Computed values

When La6Ag2In (space group Immm) is calculated with r²SCAN, the ρλ product along the least favorable axis is 33.1 ×10⁻¹⁶ Ω m².
When Sr2In3PaSe6 (space group C2/m) is calculated with r2SCAN+rVV10, the atomic volume is 30.4 Å³ per atom.
When Gd5Y11O24 (space group P1) is calculated with r²SCAN, the band gap pressure coefficient is 16.3 meV/GPa, the calculated change in band gap per unit volumetric strain is -2.39 eV, the calculated slope of the minimum direct gap vs. ln(V/V0) is -2.71 eV, the log-log slope of magnetic moment versus volume is 0.02 and the hydrostatic bulk modulus is 146 GPa.
When Hf2V3Ga (space group R-3m) is calculated with r²SCAN (remark: metallic, and in good metals electrons carry most of the heat), the bulk/shear modulus ratio is 2.12, the vl is 4.43 km s⁻¹, the transverse wave speed cT is 2.38 km s⁻¹, the average sound speed v_avg is 2.66 km s⁻¹, the ΘD is 309 K and the glass limit of κ_lat is 0.78 W/(m K).
When K2AuOH (space group P21/m) is calculated with r²SCAN, the atomic volume is 23.1 Å³ per atom.
When Pt2HfSi (space group Cmcm) is calculated with r²SCAN, the avg. Bader charge (Pt) is -1.31 e, the avg. Bader charge (Hf) is 1.90 e and the avg. Bader charge (Si) is 0.71 e.
We ran r²SCAN on Hf2ZnAl2 (space group C2/m) and found that its unscreened plasma frequency is 3.06 eV, its RMS Fermi velocity is 3.53 ×10⁵ m/s, its product of electrical resistivity ρ and carrier mean free path λ is 19.9 ×10⁻¹⁶ Ω m², its minimum plasma energy ħω_p is 2.46 eV, its max. plasma freq. is 3.71 eV and its product of resistivity and electron mean free path along the most favourable axis is 13.7 ×10⁻¹⁶ Ω m².
We ran r2SCAN+U on ZnNiGe2O6 (space group C2/c) and found that its 46 component of the elastic stiffness tensor in Voigt notation is 21.2 GPa.
We ran r²SCAN on Mg5Au2Zn (space group Pbam) and found that its perceptual lightness L* is 92, its a* is 1, its CIELAB b* is 1 and its metric chroma C*ab is 1.
When MgHfIrIn (space group P4mm) is calculated with r²SCAN, the main component Vzz of the EFG tensor at Mg is 0.64 ×10²¹ V/m², the EFG asymmetry (Mg) is 0.00, the Mg quadrupolar coupling constant CQ (absolute value) is 3.10 MHz, the maximum magnesium nuclear quadrupole resonance (NQR) frequency is 0.931 MHz, the main component Vzz of the EFG tensor at Hf is 13.2 ×10²¹ V/m² and the EFG asymmetry (Hf) is 0.00.
When Ca2HfZrO6 (space group P21/c) is calculated with r²SCAN, the 11 component of the elastic stiffness tensor in Voigt notation is 275 GPa, the 12 component of the elastic stiffness tensor in Voigt notation is 121 GPa, the 13 component of the elastic stiffness tensor in Voigt notation is 90.2 GPa, the 22 component of the elastic stiffness tensor in Voigt notation is 317 GPa, the 23 component of the elastic stiffness tensor in Voigt notation is 91.2 GPa and the 33 component of the elastic stiffness tensor in Voigt notation is 305 GPa.
When La4GeBi (space group P21/m) is calculated with r²SCAN, the E_f is -0.76 eV/atom.
We ran r²SCAN on La3Ru2Si4 (space group C2/m) and found that its reflectivity (450 nm) is 44 %, its reflectivity (550 nm) is 44 %, its reflectivity (633 nm) is 46 % and its reflectivity (650 nm) is 47 %.
When Y5Ga3 (space group P63/mcm) is calculated with r²SCAN, the E_f is -0.58 eV/atom.
We ran r2SCAN + SOC on Na4CuAuP2 (space group C2/m) and found that its energy separation of the spin-split valence bands is 0.00 meV, its k-linear spin-splitting coefficient of the valence band is 0.00 eV Å, its spin splitting of the conduction band is 0.00 meV and its linear spin-splitting coefficient of the conduction band is 0.00 eV Å.
When TlAg3Cl2F6 (space group C2/m) is calculated with HSE06, the max. abs. magnetic moment per Ag atom (within atomic spheres) is 0.43 Bohr magnetons and the max. abs. magnetic moment per Cl atom (within atomic spheres) is 0.23 Bohr magnetons.